Compound & Space group & Case & Functional & Minimum B–Ru interatomic distance in charge state -1 [Å] & Displacement of B from the lattice site in charge state -1 [Å] \\
\hline
FeSi-type RuSi & P2_13, no. 198 & B on the Si site & DD-RSH-CAM & 2.24 & 0.15 \\